r2SCAN meta-GGA gives the tetragonal Sr4Ge3O10 (001) surface [I4/mmm] a surface energy per unit area of 0.66 J/m^2.

r2SCAN meta-GGA predicts that the (100) surface of Cu2InAlSe2S2 [P1] has a surface energy per unit area of 0.47 J/m^2.

r2SCAN+rVV10 predicts that the monoclinic NaSb (001) surface [P21/c] has a surface energy per unit area of 0.31 J/m^2.

r2SCAN+rVV10 gives the rhombohedral Nd2InTe (10-11) surface [R-3m] a surface energy per unit area of 1.03 J/m^2.

r2SCAN+U gives the trigonal YCrTeO6 (10-10) surface [P-31c] a surface energy per unit area of 1.49 J/m^2.

r2SCAN+rVV10 gives the triclinic HoAu3(NO2)4(NO3)16 (10-1) surface [P-1] a surface energy per unit area of 0.25 J/m^2.

DFT (PBEsol) gives the trirutile Ta2VO6 (110) surface a surface energy per unit area of 0.99 J/m^2.

r2SCAN+rVV10 gives the cubic Ba4GeAs4 (210) surface [P-43n] (remark: may be polar) a surface energy per unit area of 0.70 J/m^2.